{"compound": "Fe3PdO", "space_group": "Pm-3m, cubic", "system": "on the lattice of Fe3PdN", "method": "MS-PBEl", "density of states within about 0.2 eV of the Fermi level [states/eV per atom]": 0.729, "spin polarisation near the Fermi level [%]": -74.76, "largest spin moment on one atom [μB]": 2.679}
{"compound": "VReS3Se", "space_group": "P3m1, trigonal", "method": "vdW-DF2", "remark": "doubtful: a missing or small moment may come from starting with too little spin, or none", "density of states within about 0.2 eV of the Fermi level [states/eV per atom]": 1.119}
{"compound": "BaAu2Si", "space_group": "Pmmn", "method": "r²SCAN+rVV10", "density of states within about 0.2 eV of the Fermi level [states/eV per atom]": 0.479}
{"compound": "TiMoS3Se", "space_group": "Cm, monoclinic", "system": "on the lattice of TiZrS3Se", "method": "vdW-DF-cx+SOC", "density of states within about 0.2 eV of the Fermi level [states/eV per atom]": 0.644, "largest spin moment on one atom [μB]": 1.208, "largest orbital moment on one atom, in size [μB]": 0.044}
{"compound": "CdZnTe2", "space_group": "P3m1, trigonal", "method": "rVV10", "density of states within about 0.2 eV of the Fermi level [states/eV per atom]": 0.291}
{"compound": "CsBC", "space_group": "P6_3/mmc, hexagonal", "method": "LDA", "density of states within about 0.2 eV of the Fermi level [states/eV per atom]": 0.101}
{"compound": "Ni3Ag", "space_group": "Pm-3m", "method": "rVV10", "density of states within about 0.2 eV of the Fermi level [states/eV per atom]": 1.370, "mean Fermi velocity [10⁵ m/s]": 2.461, "spin polarisation near the Fermi level [%]": -68.97, "shear modulus (Hill average) [GPa]": 65.23, "Young's modulus (Hill average) [GPa]": 172.0, "elastic constant C11 [GPa]": 209.7}
{"compound": "NbRuIrCo", "space_group": "Pmmm, orthorhombic", "system": "at 4.5 GPa", "method": "MGGAC", "density of states within about 0.2 eV of the Fermi level [states/eV per atom]": 0.703, "mean Fermi velocity [10⁵ m/s]": 4.525}
{"compound": "ScZrRuRh", "space_group": "P4mm, tetragonal", "method": "r2SCAN", "remark": "doubtful", "density of states within about 0.2 eV of the Fermi level [states/eV per atom]": 0.337, "mean Fermi velocity [10⁵ m/s]": 3.284, "Drude plasma energy (along c) [eV]": 2.983}
{"compound": "NiCu4", "space_group": "I4/m, tetragonal", "system": "+1.2% biaxial strain in the (001) plane", "method": "HSE03", "density of states within about 0.2 eV of the Fermi level [states/eV per atom]": 0.310, "energy relative to the unstrained cell [meV/atom]": 1.511, "mean in-plane stress, positive in tension [GPa]": 1.742}
{"compound": "SrMgAg5", "space_group": "I-4m2, tetragonal", "system": "-0.75% uniaxial strain along [001]", "method": "PBEsol", "density of states within about 0.2 eV of the Fermi level [states/eV per atom]": 0.392, "energy relative to the unstrained cell [meV/atom]": 0.350, "uniaxial stress, positive in tension [GPa]": -0.785}
{"compound": "Ca2MnO3", "space_group": "Immm, orthorhombic", "system": "on the lattice of Ca2CuO3", "method": "LDA", "density of states within about 0.2 eV of the Fermi level [states/eV per atom]": 0.152, "spin polarisation near the Fermi level [%]": -8.08, "largest spin moment on one atom [μB]": 3.118}
{"compound": "Mg4AuAg2", "space_group": "R-3m, rhombohedral", "method": "PBEsol", "density of states within about 0.2 eV of the Fermi level [states/eV per atom]": 0.272, "shear modulus (Hill average) [GPa]": 30.17, "Young's modulus (Hill average) [GPa]": 77.81, "elastic constant C11 [GPa]": 108.9, "elastic constant C12 [GPa]": 53.92, "elastic constant C13 [GPa]": 32.79}
{"compound": "BaPtBiO6", "space_group": "P312, trigonal", "system": "+1% uniaxial strain along [11-20]", "method": "v2-sregTM", "density of states within about 0.2 eV of the Fermi level [states/eV per atom]": 0.870}
{"compound": "SnSeTe", "space_group": "C2/m, monoclinic", "method": "BEEF-vdW", "remark": "doubtful: it relaxed to a cell whose proportions differ from the given one's by over 8%", "density of states within about 0.2 eV of the Fermi level [states/eV per atom]": 0.235}
{"compound": "SrPtSi3", "space_group": "I4mm, tetragonal", "system": "at 5 GPa", "method": "PBEsol", "density of states within about 0.2 eV of the Fermi level [states/eV per atom]": 0.278}
{"compound": "TiAl3", "space_group": "Pmmm, orthorhombic", "system": "on the lattice of NiAl3", "method": "SG4", "density of states within about 0.2 eV of the Fermi level [states/eV per atom]": 0.518, "mean Fermi velocity [10⁵ m/s]": 3.377, "Drude plasma energy (mean over directions) [eV]": 4.009, "resistivity times mean free path, ρλ (mean over directions) [10⁻¹⁶ Ω m²]": 14.85}
{"compound": "CaPtMnSi2", "space_group": "I-4m2", "method": "r²SCAN+rVV10", "density of states within about 0.2 eV of the Fermi level [states/eV per atom]": 0.397, "spin polarisation near the Fermi level [%]": 30.45, "largest spin moment on one atom [μB]": 3.546}
{"compound": "Y2OsAgC", "space_group": "P4/mmm, tetragonal", "method": "PBEsol", "density of states within about 0.2 eV of the Fermi level [states/eV per atom]": 0.429, "shear modulus (Hill average) [GPa]": 64.42, "Young's modulus (Hill average) [GPa]": 165.6, "elastic constant C11 [GPa]": 232.2, "elastic constant C12 [GPa]": 32.03, "elastic constant C13 [GPa]": 56.84}
{"compound": "Ti2O3", "space_group": "Immm, orthorhombic", "method": "HSE06", "density of states within about 0.2 eV of the Fermi level [states/eV per atom]": 0.312}
{"compound": "TiAl5", "space_group": "Amm2, orthorhombic", "method": "LDA", "density of states within about 0.2 eV of the Fermi level [states/eV per atom]": 0.577}
{"compound": "AgRhPdZn", "space_group": "F-43m, cubic", "method": "r2SCAN", "density of states within about 0.2 eV of the Fermi level [states/eV per atom]": 0.820, "mean Fermi velocity [10⁵ m/s]": 2.776}
{"compound": "Au2SnSb", "space_group": "R-3m, rhombohedral", "method": "HSE06", "density of states within about 0.2 eV of the Fermi level [states/eV per atom]": 0.428, "mean Fermi velocity [10⁵ m/s]": 10.93}
{"compound": "Ti3Zn2Ga", "space_group": "P4/mmm", "system": "+1.5% biaxial strain in the (001) plane", "method": "r²SCAN+SOC", "density of states within about 0.2 eV of the Fermi level [states/eV per atom]": 0.906, "energy relative to the unstrained cell [meV/atom]": 2.306, "mean in-plane stress, positive in tension [GPa]": 1.347}
{"compound": "B2 RuAl", "space_group": "Pm-3m, cubic", "system": "-1.5% biaxial strain in the (110) plane", "method": "LDA", "density of states within about 0.2 eV of the Fermi level [states/eV per atom]": 0.733, "mean Fermi velocity [10⁵ m/s]": 5.913, "energy relative to the unstrained cell [meV/atom]": 8.643, "mean in-plane stress, positive in tension [GPa]": -7.159}
{"compound": "MgNi2Al", "space_group": "P4/mmm, tetragonal", "system": "+0.75% uniaxial strain along [110]", "method": "WC", "density of states within about 0.2 eV of the Fermi level [states/eV per atom]": 0.536, "mean Fermi velocity [10⁵ m/s]": 4.927}
{"compound": "Ca2Cu3Si", "space_group": "R-3m, rhombohedral", "method": "LDA", "density of states within about 0.2 eV of the Fermi level [states/eV per atom]": 0.428}
{"compound": "VFeCoGa", "space_group": "F-43m, cubic", "system": "+1.6% biaxial strain in the (001) plane, other dimensions held", "method": "PBEsol", "density of states within about 0.2 eV of the Fermi level [states/eV per atom]": 0.808, "mean Fermi velocity [10⁵ m/s]": 1.476, "spin polarisation near the Fermi level [%]": 81.70, "largest spin moment on one atom [μB]": 0.575, "energy relative to the unstrained cell [meV/atom]": 8.358, "mean in-plane stress, positive in tension [GPa]": 7.116}
{"compound": "La2AgSi3", "space_group": "P-6m2, hexagonal", "method": "r2SCAN", "density of states within about 0.2 eV of the Fermi level [states/eV per atom]": 0.530, "Drude plasma energy (mean over directions) [eV]": 3.806, "Drude plasma energy (in the basal plane) [eV]": 4.496, "Drude plasma energy (along c) [eV]": 1.742, "resistivity times mean free path, ρλ (mean over directions) [10⁻¹⁶ Ω m²]": 18.05, "resistivity times mean free path, ρλ (in the basal plane) [10⁻¹⁶ Ω m²]": 13.45}
{"compound": "MgY3N", "space_group": "Pm-3m, cubic", "system": "on the lattice of MgSc3N", "method": "HSE06", "density of states within about 0.2 eV of the Fermi level [states/eV per atom]": 0.543}
{"compound": "SnTaS3Se", "space_group": "P3m1, trigonal", "method": "r2SCAN", "density of states within about 0.2 eV of the Fermi level [states/eV per atom]": 0.344}
{"compound": "AuPd2In", "space_group": "I4/mmm", "method": "AM05", "density of states within about 0.2 eV of the Fermi level [states/eV per atom]": 0.265}